DFT results

When cubic antiperovskite PbCa3O is calculated with r2SCAN+rVV10, the heat of formation is -1.8 eV per atom.

We ran r2SCAN+rVV10 on NiBa2Sb2 in Ibam, no. 72 and found that its theoretical density is 5.71 g/cm³, its energy above the convex hull of competing phases is 121 meV atom⁻¹, its E_coh is 3.86 eV per atom and its N(E_F) is 0.85 per eV per atom.